Simulation summary

| Formula | System | Functional | Remark | Core-level Ru 3d5/2 binding-energy shift (relative to the substrate's own line) [eV] |
|---|---|---|---|---|
| bare RuAl(110) | surface Ru atom (bonded to 6 Al and 4 Ru, and to Al of the adsorbate; level with the adsorbate-free surface's top heavy atom) beside reacted AlCl3 (split into AlCl2 (on Ru) and Cl (on Al and Ru)), coverage 1.00 per nm² | PBEsol ΔSCF on r2SCAN+rVV10 geometries | its lab check passed, but had no case like this; other products may be lower | 0.04 |